Calculations on Cl at the Σ11 (113)[1-10] symmetric tilt grain boundary in bcc W (interstitial, 1.0 solute atoms per nm²) with DFT (r2SCAN) yield a minimum Cl–W separation of 2.34 Å, a Bader charge q_B of the Cl impurity of -0.92 e and an extra boundary-normal displacement of the grains compared with the clean boundary (positive = expansion) of 0.08 Å.